HSE06 gives Na3BO3 (R-3c) a calculated E_g (direct) of 3.94 eV.
r2SCAN gives LiHfPtIn (F-43m) a calculated E_g (direct) of 2.02 eV.
HSE06 gives Na3LuSnO5 (C2/m) a calculated E_g (direct) of 4.57 eV.
In experiments on Cu3AsSe4 (I-42m), the band gap is 0.88 eV (298 K) and the density is 5.61 g/cm³. HSE06 gives Cu3AsSe4 (I-42m) a calculated E_g (direct) of 0.42 eV, a calculated density of 5.57 g/cm3 and a decomposition energy ΔE_d (compound minus competing phases) of -39 meV atom⁻¹.